Computed values

Crystal	Case	Theory	Remark	Result
a free-standing (001) film of 6 cation layers cut from polar orthorhombic (Pca21) HfO2	polar axis c, bare, faces named by its polarization as cut	LDA on r2SCAN+rVV10 geometries	not checked against measurements; the film left that phase as it relaxed, and what it became depends on the search	surface excess energy per unit area relative to the parent crystal, averaged over both sides 1.811 J/m²; relative energy ΔE referenced to monoclinic P21/c bulk 542.2 meV per cation; vacuum level difference between the polar faces (positive minus negative) 0.00 eV
unsupported (011) nanosheet comprising 3 cationic layers of orthorhombic Pbcn-ZrO$_{2}$	indexed on a 5.0 × 5.6 × 5.2 Å cell, bare	HSE06 on r2SCAN+rVV10 geometries	not checked against measurements; the Pbcn crystal isn't quite a minimum; the film left that phase as it relaxed, and what it became depends on the search	surface excess energy per unit area relative to the parent crystal, averaged over both sides 1.289 J/m²; relative energy ΔE referenced to monoclinic P21/c bulk 1142.7 meV per cation; absolute electrostatic potential energy difference between the vacuum regions on either side of the slab 0.00 eV
free-standing (111) slab of polar orthorhombic (Pca21) Hf$_{0.5}$Zr$_{0.5}$O$_{2}$ with 5 cation layers	polar axis c, Hf and Zr in alternate planes, with 4 × (O replaced by 2 F) on each face per 45 Å² cell	PBEsol on r2SCAN+rVV10 geometries	not checked against measurements; includes the effect of the field from its faces' net charge	area-normalized excess energy ΔE/2A (average of both faces, relative to the crystal and free HF and H$_{2}$O at 0 K) -0.731 J/m²; relative energy (references: monoclinic P21/c bulk, free HF and free H$_{2}$O, 0 K) -152.0 meV per cation; surface reaction energy for HF on the bare film, per O swapped for 2 F with H$_{2}$O eliminated (negative if downhill) -1.474 eV